Computed values

SiI3N(CH3)2* dissociating to N(CH3)2* + SiI3* on Mo/Si-terminated tetragonal MoSi2 (110) / r2SCAN+rVV10//rev-vdW-DF2 (remark: the same calculation in rev-vdW-DF2 missed its lab check) / activation barrier from the adsorbed reactant: 1.23 eV / energy of the transition state relative to the gas-phase reactant: -1.52 eV
the reaction Rh(EtCp)(cod)* → Rh(cod)* + (EtCp)* on Rh(111) precovered with 1.3 (EtCp) per nm², 1.57 nm² cell, cod: 1,5-cyclooctadiene / r2SCAN+rVV10//rev-vdW-DF2 (remark: the same calculation in rev-vdW-DF2 missed its lab check on clean surfaces' barriers; the energy of spin polarization is rev-vdW-DF2's; the path may rise further; only an estimate, as no saddle converged; the slab's lower magnetic state isn't used) / activation barrier from the adsorbed reactant: 0.90 eV
cyclo[CH2CH2CHCHCH2CHCHCH]* dissociating to cyclo[CH2CHCHCH2CHCHCHCH]* + H* on the θ-phase CuAl2(101) surface with Al/Cu termination / RPBE//rev-vdW-DF2 / activation barrier from the adsorbed reactant: 1.17 eV
CH3CH2I(ads) → CH3CHI(ads) + H(ads) on Ir(111) with 1.9 nm⁻² of preadsorbed hexafluoroacetylacetonate, 1.61 nm² cell, hfac: hexafluoroacetylacetonate / rev-vdW-DF2 (remark: this method missed its lab check on clean surfaces' barriers) / activation barrier from the adsorbed reactant: 0.76 eV / reverse activation barrier from the separately adsorbed products: 0.60 eV
the reaction Ta(CH3)3(NH2)Cl2* → Ta(CH3)3(NH)Cl2* + H* on N-terminated ε-TaN(10-11) / RPBE//rev-vdW-DF2 (remark: a bond is so stretched that an adsorbate may be little more than its pieces; a pose with a barely broken bond is lower) / activation barrier from the adsorbed reactant: 2.12 eV
reaction Al(dmap)(CH3)2* → Al(dmap)(CH3)* + CH3* on Al/Cu-terminated η2-CuAl(001) (axes b < c < a), dmap: 1-dimethylamino-2-propoxide / r2SCAN+rVV10//rev-vdW-DF2 (remark: the same calculation in rev-vdW-DF2 missed its lab check) / activation barrier from the adsorbed reactant: 0.51 eV / energy of the transition state relative to the gas-phase reactant: -1.64 eV
the reaction Zr(CH3O)(MeCp)(CH3)* → Zr(CH3O)(CH3)* + (MeCp)* on Al-terminated D023-ZrAl3(110) / optB88-vdW//rev-vdW-DF2 (remark: the same calculation in rev-vdW-DF2 missed its lab check; the barrier may be too low, as DFT didn't follow the whole path; a much lower path may exist) / activation barrier from the adsorbed reactant: 1.43 eV
the reaction SiH2I2* → SiHI2* + H* on Si-terminated CoSi2(111) precovered with 1.3 iPr-amd per nm², 1.49 nm² cell, iPr-amd: N,N'-diisopropylacetamidinate / r2SCAN+rVV10//rev-vdW-DF2 (remark: the same calculation in rev-vdW-DF2 missed its lab check on clean surfaces' barriers; the barrier may be too low, as DFT didn't follow the whole path) / activation barrier from the adsorbed reactant: 0.52 eV / reverse activation barrier from the separately adsorbed products: 1.59 eV / energy of the transition state relative to the gas-phase reactant: -0.01 eV
the reaction Ru(PhEt)(chd)* → Ru(chd)* + PhEt* on Ru(10-15) precovered with 11.8 H per nm², 1.69 nm² cell, PhEt: ethylbenzene, chd: 1,3-cyclohexadiene / rev-vdW-DF2 (remark: this method missed its lab check on clean surfaces' barriers; an adsorbate's ring lies on the surface, and has nearly left its metal; the barrier may be too high, as the path starts above the reactants' lowest state) / activation barrier from the adsorbed reactant: 0.47 eV
Ti(CH3)Cl3* splitting into TiCl3* and CH3* on the (111) facet of C54-TiSi2, Si-terminated, with 17.6 Ti per nm² preadsorbed, slab cell with a surface area of 1.36 nm² / optB88-vdW//rev-vdW-DF2 (remark: the same calculation in rev-vdW-DF2 missed its lab check on clean surfaces' barriers; the program warned about an electronic state; it may split as it lands) / activation barrier from the adsorbed reactant: 0.72 eV
reaction AlH3(N(CH3)3)* → AlH3* + N(CH3)3* on Al-terminated γ-TiAl(110) precovered with 17.5 Al per nm², slab cell with a surface area of 1.37 nm² / RPBE//rev-vdW-DF2 / activation barrier from the adsorbed reactant: 0.81 eV / energy of the transition state relative to the gas-phase reactant: 0.29 eV / energy of the transition state less that on the clean surface, both relative to the gas: 0.50 eV
reaction Ni(cyclo[CCHCHCHCH])(Cp)* → Ni(Cp)* + cyclo[CCHCHCHCH]* on Ni/Si-terminated NiSi(010) (axes b < a < c) / r2SCAN+rVV10//rev-vdW-DF2 (remark: the same calculation in rev-vdW-DF2 missed its lab check; an adsorbate's ring lies on the surface, and has nearly left its metal; the surface itself rearranges; the barrier may be far too high, as the path may not begin at the reactant's lowest pose) / activation barrier from the adsorbed reactant: 0.47 eV